Calculated properties

Formula  Case  Functional  Remark  Initial-state Ga 1s binding energy relative to the average for gallium in the defect-free film [eV]  Ga 1s binding energy shift in the initial-state approximation, relative to the same atom without the defect [eV]
amorphous InGaO_x (In/Ga = 1/5)  Ga atom (bonded to 4 O; 2.33 Å from the defect) at an O vacancy with two H 4.0 and 5.8 Å away (charge +2; as one H on metal and a hydroxyl; the missing O was bonded to 3 Ga; the metals nearest to the vacant site are Ga at 2.1 Å, Ga at 2.2 Å, Ga at 2.6 Å, Ga at 2.8 Å and Ga at 3.0 Å)  r²SCAN  not checked against measurements; a learned potential made the glass; includes a lasting rearrangement of the glass; without the cell's charged background, about 0.2 eV higher per unit of positive charge; with the core hole its sign may differ  0.27  0.19
amorphous Ga-Zn oxide (Ga:Zn = 5:1)  Ga atom (bonded to 4 O; 3.81 Å from the defect) at interstitial H (charge -1; as H on metal; nearest metals Ga at 1.5 Å, Zn at 2.1 Å, Ga at 2.5 Å, Ga at 2.8 Å and Ga at 2.9 Å)  r²SCAN  not checked against measurements; a learned potential made the glass; usually not the lowest form at this charge; without the cell's charged background, about 0.2 eV higher per unit of positive charge; with the core hole its sign may differ  -0.29  0.05